Computed values

- metal-insulator-metal stack (amorphous Al2O3, TiN(001) electrodes, O excess of 5.2 atoms/nm²), Al atom (bonded to 5 O at 1.73 to 2.16 Å; 3.9 Å into the amorphous Al2O3 from the electrode's outer plane) in a stack: r2SCAN ΔSCF (remark: atoms' shifts narrowly missed their lab check; one small model of the interface; the stack has a lower, rebuilt form; the oxide's binding energies are probably too high) core-level Al 2p binding energy (from the Fermi level, calibrated to one measured line) 74.64 eV